H abstraction from Si2H6* forming SiH3SiH2* and H* on Ir(111) functionalized with 3.1 acac per nm², 1.61 nm² cell, acac: acetylacetonate / r2SCAN+rVV10//rev-vdW-DF2 (remark: the same calculation in rev-vdW-DF2 missed its lab check on clean surfaces' barriers; it may split as it lands; the layer has a lower arrangement that the search missed; the barrier may be too high, as the path starts above the reactants' lowest state; the layer rearranges into a higher form than its reference, and a lower one may exist; the search may have missed a lower arrangement of the layer; the saddle is mainly another motion than the bond's breaking) / forward activation barrier from the adsorbed reactant: 0.44 eV
the reaction SiClF* → SiF* + Cl* on Si-terminated NiSi2(111) / RPBE//rev-vdW-DF2 / forward activation barrier from the adsorbed reactant: 0.32 eV